Calculations on an extra La atom in borosilicate glass with four B to 15 Si (charge +3, Fermi level at mid-gap, mean over cells' lowest sites) with DD-PBE0 on r2SCAN geometries (remark: not checked against measurements; the glass is a bond-switching model) yield a solution energy (against a free La atom) of -5.09 eV.
Calculations on the F interstitial in Si3 Ti5 [No. 193] (most stable site, F next to 6 Ti, F taken from HF with release of H2) with DFT-r2SCAN (remark: not checked against measurements) yield a solution energy (without zero-point energy) of -1.43 eV and a solution energy (with zero-point energy) of -1.50 eV.
With DFT-r2SCAN, we obtain for interstitial I in TaN [P-6m2] (most stable site, I takes a site of N and pushes that atom out, I next to 4 N and 6 Ta, host N displaced off the lattice sites, I taken from HI with release of H2) (remark: not checked against measurements; the small cell strains the interstitial, raising its energy) a solution energy (without zero-point energy) of 16.16 eV and a solution energy (with zero-point energy) of 16.20 eV.
With r2SCAN+rVV10 on rescaled r2SCAN geometries, we obtain for O at a vacancy trap on the C sublattice of C2 Si1 Ti3 [No. 194] (O next to 6 Ti, including the vacancy's formation, O taken from H2O with release of H2, removed C referred to the pure element) (remark: not checked against measurements) a solution energy (without zero-point energy) of -1.12 eV and a solution energy (with zero-point energy from r2SCAN) of -1.34 eV.
With optB86b-vdW on r2SCAN geometries, we obtain for substitutional Nb on the Ta site in C1 Ta2 [No. 164] (remark: not checked against measurements) a solution energy (against bulk Nb and bulk Ta) of 0.16 eV.
Calculations on substitutional Cd on the C site in C1 Zr1 [No. 225] (rich limits set by the pure elements or spontaneous vacancies, ignoring other compounds) with RPBE on r2SCAN geometries (remark: not checked against measurements) yield a solution energy (Zr-rich, Cd from bulk Cd) of 4.16 eV and a solution energy (C-rich, Cd from bulk Cd) of 5.03 eV.
With DD-PBE0 on r2SCAN geometries, we obtain for Au_i in amorphous HfO₂ (charge +1, Fermi level at mid-gap, mean over cells' lowest sites) (remark: not checked against measurements; a learned potential made the glass) a solution energy (against a free Au atom) of -0.85 eV.
With RPBE on r2SCAN geometries, we obtain for substitutional Re on the Al site in Al3 Nb1 [No. 139] (the lowest of the inequivalent sites) (remark: not checked against measurements) a solution energy (against bulk Re and bulk Al) of 1.98 eV.